First-principles data

Calculations on a film of trigonal SiO2(10-10) on orthorhombic Au2O3(010) with r2SCAN+rVV10 with HSE06 band edges yield a VBO (film − the substrate) of -1.28 eV and a CBO (film − the substrate) of 4.09 eV.

Calculations on hydrogen in nickel at 600 K with r2SCAN yield a ΔG_seg (bulk → GB) of -0.286 eV, a most negative segregation energy of -0.306 eV and a solute misfit volume of 2.16 Å³.

With r2SCAN+rVV10 with HSE06 band edges, we obtain for I4/mmm WSi2(110) on R-3 ZnTiO3(0001) (remark: this method failed a lab check: a barrier's change between two metals on one substrate) an electron barrier height of 1.49 eV and a hole barrier height of 3.27 eV.

With r2SCAN+rVV10, we obtain for the Tl(0001)–MoN(10−10) (δ-MoN structure) interface an ideal work of separation of 1.11 J/m2, an effective work of adhesion min(W_sep, 2γ_metal) of 0.938 J/m2, a contact angle θ of 0 ° and an interface spacing of 2.33 Å.